Simulation summary

surface reaction CH3OH_ads → CH3O_ads + H_ads on single-crystal Mo(110) / RPBE//rev-vdW-DF2 (remark: not checked against measurements) / reaction energy for separately adsorbed reactants and products: -1.29 eV
Ga dangling bond (backed by three N) with Si in place of the Ga near the interface of SiO2 on the polar faces of GaN, 0.6 Å inside GaN from interface 1, SiO2/GaN on the (0001) Ga face / HISS (remark: one site in one model; shallow levels aren't counted) / stable charge state q at EF = EV (GaN): 2 e / lowest-energy charge state with the Fermi level at the GaN CBM: 0.00 e
reaction SiF* → F* + Si* on Si-terminated C49-TiSi2(021) (axes a < c < b) / rev-vdW-DF2 (remark: not checked against measurements) / reaction energy for separately adsorbed reactants and products: 0.23 eV
first transition state in the aqueous cleavage of the Si-N bond of SiH-NH at a corner of the cage Si4(NH)6, whose other corners bear H (a cluster model of silicon nitride) by HF, 3 further explicit waters, etchant at 1 mol/L, associative path; at this point: Si-F forms / B3LYP-D4/C-PCM / Si–N(leaving group) distance: 1.891 Å / absolute value of the imaginary frequency: 132 cm^-1 / d(Si–F) of the forming bond: 2.272 Å / attack angle relative to the bond to the leaving group: 77 °